{"compound": "ZnO2H2(001) (P212121)/Mg2SiO4(010) (Pnma) heterostructure", "method": "r2SCAN+rVV10 with HSE06 band edges", "valence band offset (ZnO2H2 relative to Mg2SiO4) [eV]": 0.0258, "conduction band offset (ZnO2H2 relative to Mg2SiO4) [eV]": -1.83}
{"compound": "rhombohedral K2Cd3F8 (potassium cadmium fluoride)", "space_group": "R-3m", "method": "HSE", "theoretical E_g^dir [eV]": 5.82}
{"compound": "Na(111) (Im-3m)/Na3P(10-10) (P63/mmc) interface, lattice match 3", "method": "r2SCAN+rVV10", "remark": "this method failed a lab check: work of separation", "interface separation energy [J/m2]": 0.422}
{"compound": "MoTe2 on ZrSeS", "method": "r2SCAN+rVV10 with HSE06 band edges", "remark": "this method failed a lab check: barrier for holes", "valence band offset (ZrSeS relative to MoTe2) [eV]": -1.03}